Calculated properties

formula	space group	theory	result
La2RuPt3As4	P-4m2	r²SCAN	Ru-projected spin moment magnitude from a calculation with spin-orbit coupling 0.69 μ_B
Co2Ni8Pt	C2/m	r²SCAN	bulk elastic modulus 224 GPa
Au₆BaGe₂	#123	r²SCAN	intensity reflection coefficient at 450 nm 60 %; intensity reflection coefficient at 550 nm 62 %; intensity reflection coefficient at 633 nm 60 %; intensity reflection coefficient at 650 nm 60 %
Ti3Ni4P4	Pm	r²SCAN	number of electrons in occupied 3d states per Ti atom 3.0; occupied Ti 3d band center relative to the Fermi level -2.63 eV; number of electrons in occupied 3d states per Ni atom 8.8; occupied Ni 3d band center relative to the Fermi level -2.73 eV; number of electrons in occupied 3p states per P atom 3.9; occupied P 3p band center relative to the Fermi level -4.83 eV
ZnIr₂Ba	#160	r²SCAN	modulus of rigidity (G) 33.9 GPa; Young's modulus 90.6 GPa; Poisson ratio (ν) 0.33; crystal density 10.3 g/cm^3; inverse volume compressibility 81.5 GPa; universal anisotropy 7.1
thallium tetrachlorogallate	#62	r²SCAN	r2SCAN Eg w/o SOC 4.71 eV
UYBa₂S₆	#14	r2SCAN+rVV10	U-projected spin moment magnitude from a calculation with spin-orbit coupling 1.06 μ_B
La₆CP₂Se₃	#12	r2SCAN+rVV10	CIELAB lightness L* 56; a* -5; CIELAB b* -5; CIE 1976 a,b chroma 7
Y₆AsSe₅	#12	r²SCAN	visible light transmittance of a 10 nm film 82 %; width of the energy range where the principal components of Re ε differ in sign 0.00 eV; mean ε2 over 800–2500 nm (interband only, no Drude term) 13
C₂₅H₃₄O₃	#1	r2SCAN+rVV10	electron effective mass along b 9.8 mₑ
CoCaGe₂	#63	r²SCAN	unscreened plasma frequency 4.43 eV; RMS Fermi velocity 4.99 ×10⁵ m/s; resistivity–mean free path product (ρλ) 12.9 ×10⁻¹⁶ Ω m²; minimum unscreened plasma frequency 3.47 eV; largest intraband plasma frequency 5.28 eV; electrical resistivity times electron mean free path (ρ·λ) for transport along the best axis 9.15 ×10⁻¹⁶ Ω m²
IrZr₁₀Sb₅	#97	r²SCAN	maximum ρλ over the transport axes 56.7 ×10⁻¹⁶ Ω m²
MgIr3In2	P4/mmm	r²SCAN	volume-normalized absorption cross section of a small nanosphere in water (400–700 nm) 18 μm²/μm³; volume-normalized absorption cross section of a small nanosphere in water (700–1350 nm) 6.6 μm²/μm³
Ag₆Tl₄S₅	#157	r2SCAN+rVV10	average QTAIM charge of Tl 0.55 e; average QTAIM charge of Ag 0.28 e; average QTAIM charge of S -0.77 e
BaRhPd2Ga4	R-3m	r²SCAN	average QTAIM charge of Ba 1.20 e; average QTAIM charge of Rh -0.66 e; average QTAIM charge of Pd -0.77 e; average QTAIM charge of Ga 0.25 e
MnRa₃N₃	#176	r2SCAN+rVV10	calculated VBM–CBM gap 0.0 eV